Hg3Hf5 in I4/mcm, No. 140, (411) slab by DFT (r2SCAN) → γ_surf 1.65 J/m2
GeAs4Te7 in P-3m1, (10-14) surface by r²SCAN+D4 → γ_surf 0.33 J/m2
InBF4 in Pnma, (101) surface by r²SCAN+rVV10 (remark: perhaps lowered by a distortion) → γ_surf 0.15 J/m2
A15 Mo3Ge in Pm-3n, (111) surface by DFT (r2SCAN) → γ_surf 2.76 J/m2
Ir3SmP in I4mm, No. 107, (101) slab by DFT (r2SCAN) → γ_surf 1.88 J/m2
AlPdSc2 in P4/mmm, No. 123, (102) slab by DFT (r2SCAN) → γ_surf 1.33 J/m2
GaFe7 in I4/mmm, No. 139, (114) slab by DFT (r2SCAN) → γ_surf 2.30 J/m2
NbHf4N5 in R3m, No. 160, (01-12) slab by DFT (r2SCAN) → γ_surf 2.04 J/m2
CeMgPd in P-62m, (10-11) surface by DFT (r2SCAN) → γ_surf 1.08 J/m2
BiYCaSe4 in P2/m, No. 10, (10-1) slab by r²SCAN+rVV10 → γ_surf 0.57 J/m2
GaPd3Li4 in R-3m, No. 166, (21-31) slab by DFT (r2SCAN) → γ_surf 1.00 J/m2
wurtzite BeO, (11-20) slab by DFT (r2SCAN) → γ_surf 1.62 J/m2